First-principles data

[rev-vdW-DF2] α-cristobalite SiO2(101) with 4.9 single silanols per nm², band of the Si-O stretch of OH bonded to Si and Zr (one mode per cell) at the reacting site after the step Zr-O-H* + HfCl4 → Zr-O-HfCl3* + HCl (earlier: ZrCl4 binds at O-H and loses Cl as HCl, then H2O replaces the grafted group's Cl with OH, releasing HCl (three times)), 1.6 nm² cell (remark: not checked against measurements; the product may have lower forms; less sure, as it couples to atoms that were held): infrared intensity (per cell, field normal to the surface) = 9.0 km/mol